Computed values

epsilon-FeSi in P213, B substituting for Si, 1 in 16
functional: DFT-r2SCAN
remark: doubtful: the moment doesn't fit the electron count, so bands are partly filled on this k-mesh
net spin magnetic moment per cell: 17.12 Bohr magnetons
largest atomic spin magnetic moment: 1.997 Bohr magnetons

ordered Sn₀.₃₇₅Si₀.₆₂₅ in P-43m, V_Si× (next to 4 Si), periodic cell with 32 atoms
functional: r2SCAN+rVV10
remark: doubtful: the moment doesn't fit the electron count, so bands are partly filled on this k-mesh
net spin magnetic moment per cell: 0.650 Bohr magnetons
largest atomic spin magnetic moment: 0.021 Bohr magnetons

SnSi3 in Pmn21, neutral Sn vacancy, 32-atom cell
functional: DFT-r2SCAN
remark: doubtful
net spin magnetic moment per cell: 0.074 Bohr magnetons

Cd₅ZnS₅Se in P2, Sb_S (site 2 of 3), 1 in every 10 substituted
functional: DFT-r2SCAN
remark: doubtful
net spin magnetic moment per cell: 0.333 Bohr magnetons
largest atomic spin magnetic moment: 0.085 Bohr magnetons

Al₃PAs₂ in P3m1, V_P×, periodic cell with 54 atoms
functional: DFT-r2SCAN
remark: doubtful
net spin magnetic moment per cell: 0.500 Bohr magnetons
largest atomic spin magnetic moment: 0.036 Bohr magnetons

HfTi₂VO₈ in Pm, W_Ti (site 2 of 2), 1 in every 4 substituted
functional: DFT-HSE06
remark: doubtful
net spin magnetic moment per cell: 3.997 Bohr magnetons

ScIn₂Al₃N₆ in P3m1, Zn_In (site 1 of 2), 1 in every 6 substituted
functional: DFT-PBE
remark: doubtful
net spin magnetic moment per cell: 0.114 Bohr magnetons
largest atomic spin magnetic moment: 0.034 Bohr magnetons

Ba₃BAsO₃ in P6₃/mmc, F_O, 16.7% F doping
functional: revPBE+D3(BJ)
remark: doubtful
net spin magnetic moment per cell: 0.000 Bohr magnetons
largest atomic spin magnetic moment: 0.000 Bohr magnetons

Ba₄Nb₂O₉ in P6₃/m, V_Ba× (site 3 of 3), periodic cell with 30 atoms
functional: DFT-PBE
net spin magnetic moment per cell: 2 Bohr magnetons
largest atomic spin magnetic moment: 0.227 Bohr magnetons

Cu₃NbSe₃S in R3m, V_Nb×, periodic cell with 32 atoms
functional: DFT-PBE
net spin magnetic moment per cell: 1 Bohr magnetons
largest atomic spin magnetic moment: 0.101 Bohr magnetons

YSc3InN5 in Cm, neutral Sc vacancy (site 3 of 3), 30-atom cell
functional: DFT (LDA)
remark: doubtful
net spin magnetic moment per cell: 0.199 Bohr magnetons
largest atomic spin magnetic moment: 0.024 Bohr magnetons

HfZr3O8 in I-42m, Y substituting for Zr (site 2 of 2), 8.33% Y
functional: DFT-r2SCAN
net spin magnetic moment per cell: 0.998 Bohr magnetons
largest atomic spin magnetic moment: 0.056 Bohr magnetons